Simulation summary

DFT-r2SCAN run on InGaZnO4 quenched into the amorphous state at 3 K ps⁻¹, O atom (bonded to 1 In, 1 Ga and 1 Zn; 3.62 Å from the defect) at interstitial H (charge +1; as a hydroxyl; nearest metals Zn at 2.4 Å, Zn at 2.5 Å, In at 2.6 Å, Ga at 2.9 Å and In at 3.0 Å) (remark: not checked against measurements; a learned potential made the glass; includes a lasting rearrangement of the glass; without the cell's charged background, about 0.2 eV higher per unit of positive charge; with the core hole its sign may differ) finished: initial-state O 1s binding energy relative to the average for oxygen in the defect-free film = -0.40 eV, change in the atom's initial-state O 1s binding energy on introducing the defect = 0.13 eV
DFT-r2SCAN run on amorphous In-Ga-Zn-O (In:Ga:Zn = 10:1:1), O atom (bonded to 4 In; 3.95 Å from the defect) at interstitial H (charge +1; as a hydroxyl; nearest metals Zn at 2.4 Å, In at 2.6 Å, Ga at 2.6 Å, In at 2.7 Å and In at 2.8 Å) (remark: not checked against measurements; a learned potential made the glass; without the cell's charged background, about 0.2 eV higher per unit of positive charge; with the core hole its sign may differ) finished: initial-state O 1s binding energy relative to the average for oxygen in the defect-free film = -0.25 eV, change in the atom's initial-state O 1s binding energy on introducing the defect = 0.01 eV